At the binary-encounter-Bethe (BEB) theory on G0W0 levels//ωB97X-D3(BJ) level, gaseous SnCl3(SMe) (name: trichloro(methanethiolato)tin) (remark: not checked against measurements) shows an E(σ_max) for electron-impact ionization of 66 eV. At the binary-encounter-Bethe (BEB) theory on G0W0 levels//ωB97X-D3(BJ) level, gaseous SiI(NMe2)2 (name: bis(dimethylamido)iodosilicon) (remark: not checked against measurements) shows an E(σ_max) for electron-impact ionization of 66 eV. At the binary-encounter-Bethe (BEB) theory on G0W0 levels//ωB97X-D3(BJ) level, gaseous Ge(CH2Ph)Cl3 (name: (benzyl)trichlorogermane) (remark: not checked against measurements) shows an E(σ_max) for electron-impact ionization of 70 eV. According to binary-encounter-Bethe (BEB) theory on G0W0 levels//ωB97X-D3(BJ), gaseous GaMe(NiPr2) (name: (diisopropylamido)(methyl)gallium) (remark: not checked against measurements) has an E(σ_max) for electron-impact ionization of 72 eV. At the binary-encounter-Bethe (BEB) theory on G0W0 levels//ωB97X-D3(BJ) level, gaseous Mg(NH2)2 (name: diamidomagnesium) (remark: not checked against measurements) shows an E(σ_max) for electron-impact ionization of 68 eV. According to binary-encounter-Bethe (BEB) theory on G0W0 levels//ωB97X-D3(BJ), gaseous BCl2(NHtBu) (name: (tert-butylamino)dichloroborane) (remark: not checked against measurements) has an E(σ_max) for electron-impact ionization of 72 eV. According to binary-encounter-Bethe (BEB) theory on G0W0 levels//ωB97X-D3(BJ), gaseous AlMe2Br (name: bromodimethylaluminium) (remark: not checked against measurements) has an E(σ_max) for electron-impact ionization of 64 eV. At the binary-encounter-Bethe (BEB) theory on G0W0 levels//ωB97X-D3(BJ) level, gaseous CF3NO (name: trifluoronitrosomethane) (remark: not checked against measurements) shows an E(σ_max) for electron-impact ionization of 114 eV. At the binary-encounter-Bethe (BEB) theory on G0W0 levels//ωB97X-D3(BJ) level, gaseous ZnCl(NC4H8) (name: chloro(pyrrolidino)zinc) (remark: not checked against measurements) shows an E(σ_max) for electron-impact ionization of 77 eV. At the binary-encounter-Bethe (BEB) theory on G0W0 levels//ωB97X-D3(BJ) level, gaseous AlMeCl (name: chloro(methyl)aluminium) (remark: not checked against measurements) shows an E(σ_max) for electron-impact ionization of 62 eV. At the binary-encounter-Bethe (BEB) theory on G0W0 levels//ωB97X-D3(BJ) level, gaseous SrF (name: strontium monofluoride) (remark: not checked against measurements) shows an E(σ_max) for electron-impact ionization of 44 eV. According to binary-encounter-Bethe (BEB) theory on G0W0 levels//ωB97X-D3(BJ), gaseous GaOI (name: iodooxogallium) (remark: not checked against measurements) has an E(σ_max) for electron-impact ionization of 70 eV.